Calculated properties

r2SCAN on HSE06 geometries run on zircon (ZrSiO4), N_O, charge +2, spin 1/2, about C1 symmetry, nucleus: Si with 4 O at 1.60 to 1.78 Å, 2.58 Å from the atom with the most spin (remark: a lower, rearranged state exists; the isotropic part lacks core polarization) finished: isotropic part of the ²⁹Si hyperfine tensor = -26.2 MHz, ²⁹Si anisotropic hyperfine parameter b (with A∥ = a + 2b) = -3.54 MHz
DD-PBE0 on HSE06 geometries run on diamond cubic Si [Fd-3m], Au on Si's site next to interstitial Mn, charge +1, spin 3/2, about C3v symmetry, nucleus: Si with 3 Si at 2.35 to 2.37 Å, 1 Au at 2.50 Å and 1 Mn at 2.72 Å, 2.72 Å from the atom with the most spin, mean of 3 alike (remark: may be spin-contaminated; sensitive to the k-mesh; the isotropic part lacks core polarization) finished: isotropic part of the ²⁹Si hyperfine tensor = 19.6 MHz, ²⁹Si anisotropic hyperfine parameter b (with A∥ = a + 2b) = 6.62 MHz
DFT-HSE06 run on 4H-SiC [P63mc, #186], Mg_Si–C_Si complex, 4H polytype, charge 0, spin 1, on the hexagonal site of Si and the quasi-cubic site of Si, about C1 symmetry, nucleus: Si with 4 C at 1.85 to 1.88 Å, 1.85 Å from the atom with the most spin (remark: the ground state is unsure; the isotropic part lacks core polarization) finished: isotropic part of the ²⁹Si hyperfine tensor = 28.6 MHz, ²⁹Si anisotropic hyperfine parameter b (with A∥ = a + 2b) = 0.53 MHz
r2SCAN on HSE06 geometries run on hafnon (HfSiO4), P_Si–P_Si complex, charge -1, spin 1/2, about C1 symmetry, nucleus: Si with 4 O at 1.61 to 1.63 Å, 5.48 Å from the atom with the most spin (remark: this charge is never the stable one; the isotropic part lacks core polarization) finished: isotropic part of the ²⁹Si hyperfine tensor = -2.39 MHz, ²⁹Si anisotropic hyperfine parameter b (with A∥ = a + 2b) = -0.23 MHz
DFT-HSE06 run on β-Si3N4 [P63/m, #176], Hf_Si–B_Si complex, charge 0, spin 1/2, about Cs symmetry, nucleus: Si with 4 N at 1.73 to 1.75 Å, 3.31 Å from the atom with the most spin, mean of 2 alike (remark: the isotropic part lacks core polarization) finished: isotropic part of the ²⁹Si hyperfine tensor = 3.63 MHz, ²⁹Si anisotropic hyperfine parameter b (with A∥ = a + 2b) = -0.43 MHz
DFT-HSE06 run on Si2N2O [Cmc21], Mn on Si's site, charge -2, spin 5/2, about C1 symmetry, nucleus: Si with 3 N at 1.64 to 1.75 Å and 1 O at 1.65 Å, 3.01 Å from the atom with the most spin, mean of 2 alike (remark: the isotropic part lacks core polarization) finished: isotropic part of the ²⁹Si hyperfine tensor = -2.87 MHz, ²⁹Si anisotropic hyperfine parameter b (with A∥ = a + 2b) = -0.50 MHz
r2SCAN on HSE06 geometries run on quartz (SiO2) [P3221, #154], F_i–Zr_Si complex, charge 0, spin 1/2, about C1 symmetry, nucleus: Si with 4 O at 1.61 to 1.63 Å, 3.53 Å from the atom with the most spin (remark: the isotropic part lacks core polarization) finished: isotropic part of the ²⁹Si hyperfine tensor = -0.06 MHz, ²⁹Si anisotropic hyperfine parameter b (with A∥ = a + 2b) = -0.36 MHz
DFT-HSE06 run on monoclinic ZrO2, Sr_Zr–Si_Zr complex, charge -1, spin 1/2, about C1 symmetry, nucleus: Si with 4 O at 1.62 to 1.69 Å, part of the defect, 3.07 Å from the atom with the most spin (remark: this charge is never the stable one; the isotropic part lacks core polarization) finished: isotropic part of the ²⁹Si hyperfine tensor = 11.8 MHz, ²⁹Si anisotropic hyperfine parameter b (with A∥ = a + 2b) = -0.48 MHz